Simulation summary

hybrid DFT (HSE06) predicts that a (100)-oriented La2MgO6Si surface (space group I4/m) (t_film = 10.7 Å) has a calculated bandgap of 5.08 eV.

DFT (PBEsol) gives Ag11Bi4MgSe16 (space group I-4m2) a density of states N(E) averaged over approximately E_F ± 0.4 eV of 0.546 states/eV per atom.